DFT results

- monolayer boron phosphide on a polar monolayer of α-In2Se3-type Ga2S3, 2×2 on √3×√3 cells, rotated by 30°, the polar layer strained to fit, as the polar layer's dipole switches from away from boron phosphide to toward it: optB86b-vdW (remark: not checked against measurements; rough, as the gap is nearly or fully closed) total-energy change per area, ΔE_tot/A 0.95 meV Å⁻², change in the vacuum electrostatic potential offset V_top − V_bottom 2.462 V, change in the mean electrostatic potential at boron phosphide's atoms relative to the polar layer's 1.110 V